First-principles data

When Pca2₁ Hf0.5Zr0.5O2 with 12.5% Sc on cation sites, compensated by vacancies on 3.12% of O sites (Hf14Zr14Sc4O62 SQS (one configuration), (111) film, in-plane strain -2% biaxial, single domain, long axis labelled 1, polarization axis labelled 3 with its sense taken from the fluorite parent) is calculated with DFT-LDA (remark: not checked against measurements; the polar phase is strongly distorted), the piezoelectric coefficient e31 is 4.12 C/m2, the piezoelectric coefficient e32 is -1.87 C/m2, the piezoelectric coefficient e15 is 0.27 C/m2 and the piezoelectric coefficient e24 is 1.94 C/m2.